- Hg7Cd24TcTe32 (#215): r²SCAN+rVV10 largest atomic moment 3.44 μB, magnetisation 0.00 T, lead of parallel spins over the best other order -4 meV per magnetic atom
- Ca3SnSe4 (#123): HSE06 with spin-orbit coupling where it matters, at 300 K density-of-states mass of the holes in HSE06 0.60 mₑ
- Cu16Hg7CdGe8S32 (#8): r²SCANh energy of formation -0.4 eV/atom
- SiSe (#36): DD-r²SCANH with spin-orbit coupling excess of the least direct gap over the band gap by DD-r2SCANH 0.12 eV
- Dy2Ir2Zn (#71): r²SCAN energy of the cheapest swap of two unlike atoms 1.33 eV
- ScNi2As2 (P4/nmm), (113) surface, slab: large: RPBE adsorption energy of Cl by RPBE -1.55 eV
- Sc16AlGe15O56 (#166): r²SCAN (remark: the magnetic order is undecided) net moment 0.0 μB/atom
- ZnAlSbTe (#160), (11-20) facet: RPBE adsorption energy of H by RPBE 0.46 eV
- Sc5MgAl4 (#123): r²SCAN net moment 0.0 μB/atom
- Sr4Bi6O19 (#197), Co_i: r²SCAN (remark: may include the filling of a band, with the framework broken) binding energy of one added Co atom 1.25 eV
- Ag2SnSe2S (Cmc21), (100) surface: r²SCAN ionization energy 5.6 eV
- Ga(NO2)(NO3)4 (#82): r²SCAN+rVV10 density 2.51 g/cm³, energy above competing phases 6 meV/atom, cohesive energy 3.80 eV/atom